Computed values

With DFT (PBEsol), we obtain for vanadium substituting for silicon (site 2 of 3) in orthorhombic BaSi2 (Pnma) (1 in 16) a net spin magnetisation per cell of 3 Bohr magnetons and a largest local magnetic moment (spin contribution) of 2.259 Bohr magnetons.
Calculations on the (010) surface of PbSnS2 (Pmmn) (11.7 Å film) with DFT (PBEsol) yield a ⟨d_NN⟩ of 2.655 Å, a film thickness (nucleus to nucleus) of 8.806 Å and a shortest interatomic contact of 2.587 Å.